First-principles data

formula & space group & system & functional & remark & result \\
\hline
beta-silicon nitride & - & hydrogen–vacancy defect pair (H_i–V_Si), net spin moment: 1 μB for charge 0, 0 μB for charge -1 & r²SCAN & from an extrapolated curve; such barriers missed their lab check, and real ones can be far lower & classical hole trapping barrier from configuration-coordinate potential energy curves, defect charge -1 before capture 0.00 eV; Marcus barrier for valence-band hole capture by the -1 charge state 0.00 eV \\
alpha-aluminium oxide & R-3c, #167 & vacancy–carbon defect pair (V_O–C_Al), spin magnetic moments of 1 and 0 μB in charge states -2 and -3, respectively, metastable in charge state -2 & HISS & it has rearranged away from the named sites; the same atoms are lower as another defect; one charge is never the lowest (negative U); a lower electronic state was found; the carrier changes its orbital on the way; one vibration describes it poorly; such barriers missed their lab check, and real ones can be far lower & electron capture barrier E_b (classical, CCD, initial charge state q = -2) 0.18 eV \\